Simulation summary

Task: estimate the r2SCAN result for AgOsF₆ in R-3.
Answer: maximum local magnetic moment 1.40 Bohr magnetons, magnetization 0.00 T and E(lowest non-FM order) − E(FM) -2 meV per magnetic atom

Q: What does r2SCAN give for SrCa₂TeO₆ in Pc?
A: The mean atomic volume is 13.5 Å³ per atom.

Q: What does r2SCAN+rVV10 give for CaAlC₃ in P6/mmm?
A: The mean atomic volume is 14.2 Å³ per atom.

Task: estimate the r2SCAN+rVV10 result for CsNiCl₃ in P6₃/mmc.
Answer: heat of formation -1.69 eV/atom

Task: estimate the r2SCAN result for RbPbF₃ in Pnma.
Answer: heat of formation -2.68 eV/atom

Q: What does r2SCAN+rVV10 give for BaZrTe₃ in Cmcm?
A: The formation energy ΔE_cp relative to the most competing phases is 27 meV per atom and the D(E_F) is 0.023 per eV per atom.

Task: estimate the r2SCAN result for W₉O₂₅Cl₄ in P-1.
Answer: heat of formation -2.14 eV/atom

Task: estimate the r2SCAN result for TiWC₂ in Pnma.
Answer: mean atomic volume 10.7 Å³ per atom